LDA predicts that Ni_{i}⁰ in Ti6Ni7Ga16 in Fm-3m, #225 (29-atom cell) has an electronic DOS in a window of about ±0.4 eV centered on the Fermi energy of 0.459 states/eV per atom. r2SCAN gives MgGa3 in P63/mmc, #194 (remark: doubtful) an electronic DOS in a window of about ±0.4 eV centered on the Fermi energy of 0.420 states/eV per atom. PBEsol gives Al_{Sn} in cadmium tin arsenide in R-3m, #166 (1 in 7) an electronic DOS in a window of about ±0.4 eV centered on the Fermi energy of 0.512 states/eV per atom. PBEsol predicts that a neutral Ti vacancy (14-fold site) in ZrTi3Si8 in C222 (36-atom cell) has an electronic DOS in a window of about ±0.4 eV centered on the Fermi energy of 0.410 states/eV per atom. PBE predicts that V_{Ag}⁰ in Au3AgIn in P3m1, #156 (30-atom cell) has an electronic DOS in a window of about ±0.4 eV centered on the Fermi energy of 0.292 states/eV per atom. LAK predicts that Ge_{Al} (5-fold site) in BaAl4 in I4/mmm, #139 (under +1.5% of biaxial strain in the (001) plane, 1 in 20) has an electronic DOS in a window of about ±0.4 eV centered on the Fermi energy of 0.266 states/eV per atom. r2SCAN predicts that Hf2Zr2N3 in R3m (under -0.8% of biaxial strain in the (0001) plane (on the ordered crystal's own axes)) (remark: doubtful: the average over energy may be far from the value at the Fermi level itself, and can even change the other way) has an electronic DOS in a window of about ±0.4 eV centered on the Fermi energy of 0.419 states/eV per atom. PBEsol gives a neutral Si vacancy (next to 4 Ge, 1 Si and 5 W) in W3Ge2Si4 in Fmm2 (27-atom cell) an electronic DOS in a window of about ±0.4 eV centered on the Fermi energy of 0.343 states/eV per atom.